Calculated properties

Within GGA-PBEsol, the Ir2 Ru1 Y4(10-11) surface (No. 166) (8.1 Å thick) is found to have a density of states within about 0.2 eV of the Fermi level of 0.584 states/eV per atom.
the Ge2 Pd2 Y1(100) surface (No. 139) (6.3 Å thick) was studied in r²SCAN, where its density of states within about 0.2 eV of the Fermi level equals 0.757 states/eV per atom.
Within GGA-PBEsol, the Os2 U1(10-10) surface (No. 194) (9.3 Å thick) is found to have a density of states within about 0.2 eV of the Fermi level of 2.254 states/eV per atom.
The (11-20) surface of FeIr2 (P-3m1) (5.3 Å film) was studied in HSE, where its density of states within about 0.2 eV of the Fermi level equals 0.567 states/eV per atom, its spin polarisation near the Fermi level equals 4.82 % and its largest spin moment on one atom equals 3.602 μB.
the Ba6 Ca1 Mg1(100) surface (No. 139) (9.5 Å thick) was studied in r²SCAN, where its density of states within about 0.2 eV of the Fermi level equals 1.465 states/eV per atom.
Within GGA-PBEsol, Au4 In2 Sb1 (No. 166) is found to have a density of states within about 0.2 eV of the Fermi level of 0.369 states/eV per atom.
Within GGA-PBEsol, the Al1 Cu4(110) surface (No. 87) (12.2 Å thick) is found to have a density of states within about 0.2 eV of the Fermi level of 0.320 states/eV per atom.
Within HSE, the (010) surface of ScHf2NiCu2Al3 (Amm2) (5.6 Å film) is found to have a density of states within about 0.2 eV of the Fermi level of 0.593 states/eV per atom.
Within GGA-PBEsol, the (10-10) surface of PrAgPb (P63mc) (8.4 Å film) (remark: not the ground state) is found to have a density of states within about 0.2 eV of the Fermi level of 3.005 states/eV per atom, a spin polarisation near the Fermi level of 72.58 % and a largest spin moment on one atom of 2.255 μB.
A (010)-oriented film of Mg1 Ni2 Zr1 (approximately 10 Å thick, indexed in the ordered unit cell, with Cd on the outermost Mg sites) was studied in BEEF-vdW, where its density of states within about 0.2 eV of the Fermi level equals 0.809 states/eV per atom.
the Ag2 Au2 Mg3(0001) surface (No. 166) (13.4 Å thick) was studied in HSE (remark: doubtful), where its density of states within about 0.2 eV of the Fermi level equals 0.237 states/eV per atom.
the Ag1 Au2 In1(100) surface (No. 119) (8.2 Å thick) was studied in HSE (remark: doubtful), where its density of states within about 0.2 eV of the Fermi level equals 0.314 states/eV per atom.
Within GGA-PBEsol, the Ca2 Cu3 Ge1(10-10) surface (No. 194) (13.8 Å thick) is found to have a density of states within about 0.2 eV of the Fermi level of 0.518 states/eV per atom.
Mo1 Ta5 (No. 65) was studied in r²SCAN, where its density of states within about 0.2 eV of the Fermi level equals 1.047 states/eV per atom.
the Ca1 In2 La1 Pt4(11-20) surface (No. 187) (4.6 Å thick) was studied in HISS, where its density of states within about 0.2 eV of the Fermi level equals 0.482 states/eV per atom.
Pt1 Ta1 (No. 63) was studied in TASK, where its density of states within about 0.2 eV of the Fermi level equals 0.689 states/eV per atom and its mean Fermi velocity equals 3.638 10⁵ m/s.
the Au3 Ni1(110) surface (No. 123) (10.2 Å thick) was studied in r²SCAN, where its density of states within about 0.2 eV of the Fermi level equals 0.758 states/eV per atom.
A (001)-oriented film of aluminum (Al) (thickness of about 12 Å, with substitution of the outermost Al by Ni) was studied in GGA-PBEsol, where its density of states within about 0.2 eV of the Fermi level equals 0.565 states/eV per atom.
the Co1 Ni2 Pt3(010) surface (No. 65) (17.0 Å thick) was studied in GAM, where its density of states within about 0.2 eV of the Fermi level equals 1.258 states/eV per atom, its spin polarisation near the Fermi level equals -69.34 % and its largest spin moment on one atom equals 2.190 μB.
Within DFT-LDA, Au6 Ni1 Pd1 (No. 139) is found to have a density of states within about 0.2 eV of the Fermi level of 0.517 states/eV per atom.
A (110)-oriented film of Sn1 Zr8 (~14 Å thick ({100} of the parent cubic lattice), outermost Zr replaced by Sc) was studied in GGA-PBEsol, where its density of states within about 0.2 eV of the Fermi level equals 1.521 states/eV per atom.
Within r2SCAN+SOC, the Ru1 V4 W1(110) surface (No. 123) (8.4 Å thick) is found to have a density of states within about 0.2 eV of the Fermi level of 0.961 states/eV per atom.
the Cu1 Hf1 In1 Pd1(110) surface (No. 216) (13.6 Å thick) was studied in GGA-PBEsol, where its density of states within about 0.2 eV of the Fermi level equals 0.557 states/eV per atom.
the Bi2 Hg1 Sn2(001) surface (No. 2) (23.0 Å thick) was studied in optB86b-vdW (remark: doubtful), where its density of states within about 0.2 eV of the Fermi level equals 0.543 states/eV per atom.